[PBEsol] fluorite-type In₂Au, -0.75% [110] uniaxial strain: density of states within about 0.2 eV of the Fermi level = 0.344 states/eV per atom, mean Fermi velocity = 11.54 10⁵ m/s, energy relative to the unstrained cell = 0.101 meV/atom, uniaxial stress, positive in tension = -0.334 GPa